{"formula": "Si (silicon)", "case": "Au_Si–Ge_Si, charge 0, spin 3/2, about C3v symmetry, nucleus: Au with 3 Si at 2.42 Å and 1 Ge at 2.52 Å, part of the defect and with the most spin", "xc": "PBEsol on HSE06 geometries", "remark": "transition-metal guests' couplings missed their lab check; the ground state is unsure; the orbital term is left out, and may be large", "isotropic part of the ¹⁹⁷Au hyperfine tensor [MHz]": -15.1, "¹⁹⁷Au anisotropic hyperfine coupling b (A∥ = a + 2b) [MHz]": -0.56}
{"formula": "α-alumina", "sg": "R-3c, #167", "case": "Au_Al, charge +1, spin 1/2, about C1 symmetry, nucleus: Au with 6 O at 1.97 to 2.16 Å, part of the defect and with the most spin", "xc": "DD-PBE0 on HSE06 geometries", "remark": "transition-metal guests' couplings missed their lab check; the orbital term is left out, and may be large", "isotropic part of the ¹⁹⁷Au hyperfine tensor [MHz]": -116, "¹⁹⁷Au anisotropic hyperfine coupling b (A∥ = a + 2b) [MHz]": 19.5}